Simulation summary

crystal; space group; method; remark; absorption coefficient at 589 nm from direct transitions [per μm]
Ca2IrO4; Pbca, no. 61; r2SCAN shifted to the HSE06 gap; -; 48
NaSr3IrO6; R-3c; r2SCAN shifted to the HSE06 gap; -; 5.6
Nd2GeCl2; P-3m1; r2SCAN+rVV10 shifted to the HSE06 gap; 4f levels left out; 35
Nb3SBr3Cl4; P3m1, no. 156; r2SCAN+rVV10 shifted to the HSE06 gap; -; 5.7